When tetragonal NbTaAl2Pb4O12 [I4/mmm, No. 139] is calculated with DFT-PBE (remark: doubtful: it includes the strain energy of another functional's geometry), the energy of mixing from Pb2AlTaO6 and Pb2AlNbO6 in the P4/mmm structure is 0.149 meV/atom.